DFT results

Formula, Symmetry, Case, Method, "Relative temperature coefficient of the electron-phonon resistivity, d(ln ρ)/dT, at 300 K [% per K]"
orthorhombic W₃B, "Cmcm, #63", -, "Ziman's formula (on r2SCAN's electron-phonon coupling, with PBEsol's spin-orbit correction)", 0.368
NiAs-type ScTe, "P6₃/mmc, #194", -, "Ziman's formula (on r2SCAN's electron-phonon coupling, with PBEsol's spin-orbit correction)", 0.359
monoclinic Zr₂PtSi₂, "C2/m, #12", spin-orbit: if heavy, "Ziman's formula (on r2SCAN's electron-phonon coupling, with PBEsol's spin-orbit correction)", 0.368
YPd5Sn, P4/mmm, -, "Ziman's formula (on r2SCAN's electron-phonon coupling, with PBEsol's spin-orbit correction)", 0.351
rhombohedral CaTaN₂, "R3̄m, #166", -, "Ziman's formula (on r2SCAN's electron-phonon coupling, with PBEsol's spin-orbit correction)", 0.387
orthorhombic Pt₂PdSi, "Cmcm, #63", -, "Ziman's formula (on r2SCAN's electron-phonon coupling, with PBEsol's spin-orbit correction)", 0.355
tetragonal Sr₂ZrPt₇Ge₃, "I4̄m2, #119", -, "Ziman's formula (on r2SCAN's electron-phonon coupling, with PBEsol's spin-orbit correction)", 0.351
tetragonal HfZrTi₂P₂, "I4mm, #107", -, "Ziman's formula (on r2SCAN's electron-phonon coupling, with PBEsol's spin-orbit correction)", 0.401
hexagonal Sc₃Ir₃Ge₂B, "P6̄2m, #189", -, "Ziman's formula (on r2SCAN's electron-phonon coupling, with PBEsol's spin-orbit correction)", 0.364
ThAuAl2, Cmcm, spin-orbit: if heavy, "Ziman's formula (on r2SCAN's electron-phonon coupling, with PBEsol's spin-orbit correction)", 0.358